DFT results

Q: What does HISS give for a missing O atom near the interface of SiO2 on a relaxed Si0.75Ge0.25(001) substrate (2-coordinated site (all Si) in amorphous SiO2, 0.0 Å away from interface 1) (remark: one site in one model; shallow levels aren't counted)?
A: The stable charge across the gap of Si0.75Ge0.25 is 0.00 e.